{"compound": "TiTaMo4 (010) surface", "space_group": "No. 65", "system": "9.5 Å film", "method": "EV93", "DOS within ~0.2 eV of E_F [states/eV per atom]": 1.735}
{"compound": "WMo3P6As2", "space_group": "No. 8", "system": "neutral antisite As on the Mo sublattice (site 3 of 3), 36-atom cell, from the pure elements", "method": "MACE-MPA-0 (machine-learned potential)", "ΔE_f [eV]": 3.6}
{"compound": "MgHg4Se5 (100) surface", "space_group": "No. 119", "system": "4.3 Å film", "method": "PBEsol", "valence band maximum below the vacuum level [eV]": 5.5}
{"compound": "Te3As4", "space_group": "R-3m", "system": "P substituting for As (3-fold site), 1 in 16", "method": "SOGGA", "remark": "doubtful", "DOS within ~0.4 eV of E_F [states/eV per atom]": 0.232}